A 2D sheet of ordered InSe$_{0.5}$S$_{0.5}$ was studied in hybrid DFT (HSE06) (remark: doubtful), where its EA equals 4.1 eV.

A 2D sheet of ordered WSe$_{1.5}$S$_{0.5}$ was studied in DFT (r2SCAN) (remark: doubtful), where its EA equals 3.6 eV.

Within DFT (LDA), a sheet of MoS2 is found to have an EA of 4.2 eV.

Within HSE06@PBE, a 2D sheet of BiSb$_3$Se$_3$Te$_3$ (+1.2% in-plane biaxial strain) (remark: doubtful) is found to have an EA of 4.3 eV.

Within DFT-PBEsol, a sheet of InGaSe3 (-2% uniaxial strain in its plane, at right angles to a shortest lattice vector) (remark: doubtful) is found to have an EA of 5.6 eV.

Within PW91, a sheet of HfZrS4 is found to have an EA of 5.3 eV.

Within PBE+D2, a 2D sheet of GeSb$_2$Te$_4$ (remark: doubtful) is found to have an EA of 4.2 eV.

A 2D sheet of Bi$_2$Te$_3$ was studied in DFT (r2SCAN), where its EA equals 4.4 eV.

A 2D sheet of ordered Cd$_{0.5}$Hg$_{0.5}$Br$_2$ (+0.8% in-plane uniaxial strain perpendicular to the shortest lattice vector) was studied in PBE+D3(BJ), where its EA equals 4.9 eV.

A 2D sheet of BiSbS$_3$ (lattice fixed to that of BiSbSe$_3$) was studied in DFT-PBEsol (remark: doubtful), where its EA equals 5.8 eV.

Within DFT-PBE, a 2D sheet of SnSb$_2$Se$_2$Te$_2$ (uniaxially strained by +0.8% along a shortest lattice vector) (remark: doubtful) is found to have an EA of 4.4 eV.

Within DFT-PBE, a 2D sheet of CdI$_2$ is found to have an EA of 3.9 eV.

A 2D sheet of ordered Al$_{0.625}$Ga$_{0.375}$Te$_{0.5}$Se$_{0.5}$ (+0.8% in-plane biaxial strain) was studied in HSE06@PBE (remark: doubtful), where its EA equals 3.6 eV.

A 2D sheet of MoSSe (+1.5% in-plane biaxial strain) was studied in DFT-PBEsol (remark: doubtful), where its EA equals 4.0 eV.

Within HSE06@PBE, a 2D sheet of BiSbTe$_3$ (+2% in-plane biaxial strain) (remark: doubtful) is found to have an EA of 4.5 eV.

A sheet of HfSn2S5Se (-1.5% biaxial strain in its plane) was studied in DFT-PBEsol (remark: doubtful), where its EA equals 5.5 eV.

A sheet of AgBP2S6 (+1.5% biaxial strain in its plane) was studied in DFT-PBE, where its EA equals 4.6 eV.

A sheet of Hf3S4Se2 was studied in HSE06@PBE, where its EA equals 4.6 eV.

A sheet of V2Se3Te (+2.4% biaxial strain in its plane) was studied in DFT (r2SCAN) (remark: doubtful), where its EA equals 5.2 eV.

Within revTPSS, a 2D sheet of ordered Ga$_2$Se$_{1.5}$Te$_{1.5}$ (remark: doubtful) is found to have an EA of 4.4 eV.

Within DFT-PBEsol, a 2D sheet of ZrS$_3$ is found to have an EA of 4.9 eV.

Within DFT (LDA), a 2D sheet of HfPtSe$_3$Te (+1.6% in-plane biaxial strain) (remark: doubtful) is found to have an EA of 4.7 eV.

A 2D sheet of HfSe$_2$ was studied in rVV10, where its EA equals 5.0 eV.

A sheet of InTe was studied in RPBE, where its EA equals 4.1 eV.

Within hybrid DFT (HSE06), a 2D sheet of SnSe$_2$ is found to have an EA of 5.0 eV.

A 2D sheet of NaGaI$_4$ was studied in DFT-PBEsol, where its EA equals 5.0 eV.

A 2D sheet of SnSeS (+0.75% in-plane biaxial strain) was studied in r²SCAN+D3(BJ)-ATM, where its EA equals 5.3 eV.

A 2D sheet of ordered PbS$_{0.5}$Se$_{0.5}$ was studied in DFT (LDA), where its EA equals 3.3 eV.

Within DFT-PBE, a 2D sheet of ordered WS$_{1.5}$Se$_{0.5}$ (uniaxially strained by +4% along a shortest lattice vector) (remark: doubtful) is found to have an EA of 3.9 eV.

A 2D sheet of ordered Hf$_{0.5}$Ti$_{0.5}$NCl was studied in DFT-PBE (remark: doubtful), where its EA equals 5.6 eV.

A 2D sheet of ordered Ge$_{0.25}$Sn$_{0.75}$O was studied in rVV10, where its EA equals 2.9 eV.

Within optB88-vdW, a sheet of ZrSSe (+2% biaxial strain in its plane) (remark: doubtful) is found to have an EA of 5.2 eV.